DFT results

| Formula | Symmetry | Functional | Calculated band gap E$_g$ [eV] |
|---|---|---|---|
| Sr$_2$PaP$_3$ | C2/m, #12 | HSE06 | 1.5 |
| CeYSe2 | R-3m | HSE06 | 0.0 |
| C13H10CuN2O6 | P-1 | HSE06 | 3.5 |
| BiAs | R3m, #160 | HSE06 | 0.0 |